[LAK + defect scattering theory] HfAl (#63), (C_i–V_Hf) defect complex (remark: not checked against measurements; only metastable, as the same atoms are lower as a pair): direction-averaged residual resistivity per atomic percent in the dilute limit = 46.1 μΩ cm per at.%
[r²SCAN + defect scattering theory] CuAl (#12), (H_i–V_Cu) defect complex, Cu vacancy at the 4i site, nearest neighbor Al at 2.38 Å, β = 125° (remark: not checked against measurements): direction-averaged residual resistivity per atomic percent in the dilute limit = 5.95 μΩ cm per at.%, specific residual resistivity along the a axis (dilute limit) = 6.61 μΩ cm per at.%, b-axis residual resistivity per atomic percent in the dilute limit = 4.90 μΩ cm per at.%, specific residual resistivity along the c axis (dilute limit) = 6.12 μΩ cm per at.%